{"formula": "HfMn₄Zn", "sg": "No. 216", "xc": "DFT (r2SCAN)", "size of the spin moment per manganese atom with spin-orbit interaction included [μB]": 2.97}
{"formula": "BiTiTeO6", "sg": "P-31c", "xc": "DFT (r2SCAN)", "size of the spin moment per titanium atom with spin-orbit interaction included [μB]": 0.16}
{"formula": "stannite-type Ag₂FeSnS₄", "xc": "DFT (r2SCAN)", "size of the spin moment per iron atom with spin-orbit interaction included [μB]": 3.27}
{"formula": "RbCr₂HfO₈", "sg": "No. 12", "xc": "r²SCAN+U", "size of the spin moment per chromium atom with spin-orbit interaction included [μB]": 0.44, "net spin magnetic moment including spin–orbit interaction [μB per formula unit]": 1.00}